Computed values

formula; space group; system; theory; remark; result
SrTi3O7; P21/m; +2% uniaxial strain along [100], other dimensions held; HSE06; -; calculated band gap 4.03 eV
TaNb₂MoS₈; No. 25; +0.5% uniaxial strain along [100]; TM; -; DOS within ~0.4 eV of EF 0.569 states/eV per atom
Ti₂NbMoS₈; No. 25; -; mBEEF; -; DOS within ~0.4 eV of EF 0.334 states/eV per atom
In₃Ga₂BAs₆; No. 156; -; SG4; -; atomic volume 23.8 Å³ per atom
Ti₃Pd₃GeSi₂; No. 44; -; LDA; -; calculated lowest direct bandgap 0.907 eV
C₆N₆O₃; No. 14; at 2 GPa; PBEsol; -; calculated band gap 3.56 eV
NaClF; No. 139; +1.6% biaxial strain in the (110) plane, other dimensions held; PBEsol; -; CBM effective mass 0.91 m_0
Fe₂CoPd₉; No. 123; -; r²SCAN; -; "DOS within ~0.4 eV of EF 0.772 states/eV per atom; spin polarization around the Fermi energy -50.00 %; largest local magnetic moment (spin contribution) 3.480 Bohr magnetons"
Mn₂PdNiSb₂; No. 160; +1% biaxial strain in the (0001) plane; MACE-MPA-0 (machine-learned potential); -; atomic volume 19.0 Å³ per atom
MgCdCu₃Sn; No. 186; -; PBEsol; without LO-TO splitting; maximum zone-center phonon frequency (no LO-TO splitting) 266 cm-1
WCoNi₂Si₅; No. 44; -; SOGGA11; -; atomic volume 14.2 Å³ per atom
SnGe₂Si₂; No. 44; -; r²SCAN; -; formation energy per atom 0.09 eV atom⁻¹